Q: What does r2SCAN+rVV10 give for wurtzite InP (P63mc)?
A: The mean Bader effective charge QB of In is 0.97 e and the mean Bader effective charge QB of P is -0.97 e.

Task: estimate the DFT (r2SCAN) result for RuBiSbO6 (P-31c).
Answer: mean Bader effective charge QB of Bi 2.11 e, mean Bader effective charge QB of Ru 1.88 e, mean Bader effective charge QB of Sb 3.00 e and mean Bader effective charge QB of O -1.16 e

Q: What does DFT (r2SCAN) give for Au2Co3Ta2 (R-3m)?
A: The mean Bader effective charge QB of Ta is 1.28 e, the mean Bader effective charge QB of Co is -0.40 e and the mean Bader effective charge QB of Au is -0.68 e.

Task: estimate the DFT (r2SCAN) result for CuCeS2 (P2_1/c).
Answer: mean Bader effective charge QB of Ce 1.85 e, mean Bader effective charge QB of Cu 0.45 e and mean Bader effective charge QB of S -1.15 e